When the titanium tantalum oxide TiTaO4 [Cmmm] is calculated with GGA-PBEsol, the largest local magnetic moment (spin contribution) is 0.391 Bohr magnetons.

When a sheet of MnPtSeS3 is calculated with r²SCAN, the largest local magnetic moment (spin contribution) is 3.161 Bohr magnetons.

We ran RPBE on the (100) facet of perovskite YCrO3 (11.1 Å film) (remark: not the ground state) and found that its largest local magnetic moment (spin contribution) is 2.750 Bohr magnetons.

When the strontium manganese oxide Sr2MnO4 [I4/mmm] is calculated with DFT-LDA, the largest local magnetic moment (spin contribution) is 2.148 Bohr magnetons. When Sr2MnO4 (I4/mmm) is measured, the ordered moment is 2.42 μB (K2NiF4 type, for Mn, along c, neutron diffraction).